rock-salt YS in Fm-3m | PBEsol | electronic mean free path ℓ at 300 K 5.155 nm
AlB2-type MgB<sub>2</sub> in P6/mmm | PBEsol | electronic mean free path ℓ at 300 K 19.53 nm
L12 AlZr<sub>3</sub>, at 8 gigapascals | PBEsol | electronic mean free path ℓ at 300 K 5.238 nm
rock-salt YAs in Fm-3m | PBEsol | electronic mean free path ℓ at 300 K 28.92 nm
fcc Ca in Fm-3m, at 2 gigapascals | r2SCAN | electronic mean free path ℓ at 300 K 18.17 nm
NaCl-type LaTe | r2SCAN | electronic mean free path ℓ at 300 K 4.877 nm
body-centered cubic Ba, at 3 gigapascals | PBEsol | electronic mean free path ℓ at 300 K 5.129 nm
AlB2-type NbB<sub>2</sub> in P6/mmm | PBEsol | electronic mean free path ℓ at 300 K 7.683 nm
NbMo in Pm-3m, 1 + 1 superlattice | PBEsol | electronic mean free path ℓ at 300 K 15.95 nm
Mo in Im-3m, at 10 gigapascals | PBEsol | electronic mean free path ℓ at 300 K 13.58 nm
LiGa in Fd-3m, -3% biaxial strain in the (001) plane | PBEsol (remark: doubtful) | electronic mean free path ℓ at 300 K 15.31 nm
body-centered cubic Ta | PBEsol | electronic mean free path ℓ at 300 K 3.698 nm